Simulation summary

Calculations on Ti2NbWC3 [Cm] (biaxially strained by +2.4% in the (001) plane) with PBEsol yield a theoretical band gap of 0.00 eV.
With PBEsol, we obtain for Cd3MgSe4 [R3m] a mean electron effective mass of 0.08 m_e.
With LDA, we obtain for Mo2GeSe6 [C2/m] (constrained to the Mo2PtSe6 lattice) a density of states within about 0.2 eV of the Fermi level of 0.317 states/eV per atom.
With TPSS, we obtain for B2 RhAl [Pm-3m] (+1% biaxial strain in the (110) plane) a volume of 13.5 Å³/atom.
With rSCAN, we obtain for Sr2IrPtSi2 [P-4m2] (+3.6% shear, axes [100] and [001]) a density of states within about 0.2 eV of the Fermi level of 0.302 states/eV per atom.
With rev-vdW-DF2, we obtain for Ge3SSe3Te2 [P3m1] a volume of 23.8 Å³/atom.
Calculations on Cu7Ag [Fm-3m] with EAM (force field) yield a longitudinal speed of sound in a polycrystal of 3.942 km/s, a transverse speed of sound in a polycrystal of 1.519 km/s and an elastic Debye temperature of 220.0 K.
Calculations on RuRhCo2Al4 [I4/mmm] (biaxially strained by -0.75% in the (001) plane) with PBEsol yield a volume of 12.1 Å³/atom.
With rev-vdW-DF2, we obtain for MoTa2SnSe8 [P2/m] a density of states within about 0.4 eV of the Fermi level of 0.314 states/eV per atom.
With GW (G₀W₀@r2SCAN), we obtain for Y4In3GaO12 [P-1] a theoretical band gap of 4.65 eV.
With HSE06, we obtain for MgBr2 [Fm-3m] a theoretical band gap of 2.84 eV. Experimentally, MgBr2 (P-3m1) has a band gap of 8.2 eV.
Calculations on Nb5W4Co [P4/mmm] (biaxially strained by -3% in the (100) plane) with PBEsol (remark: not the ground state; doubtful) yield a density of states within about 0.2 eV of the Fermi level of 0.757 states/eV per atom, an energy relative to the unstrained cell of 36.19 meV/atom and a mean in-plane stress, positive in tension of -12.23 GPa.
Calculations on SnSi2 [Fm-3m] with PBEsol yield a density of states within about 0.2 eV of the Fermi level of 0.594 states/eV per atom, a mean Fermi velocity of 10.90 10⁵ m/s and an energy relative to the C2/m structure of 436.1 meV/atom.
With r2SCAN, we obtain for AuSi4As2 [C2/m] a volume of 19.3 Å³/atom.
With PET-OMat-S (machine-learned potential), we obtain for Co5Al [P-62m] (biaxially strained by +2% in the (0001) plane) a volume of 11.5 Å³/atom.
Calculations on Pt5PbGe [P4/mmm] with LDA yield a volume of 16.4 Å³/atom.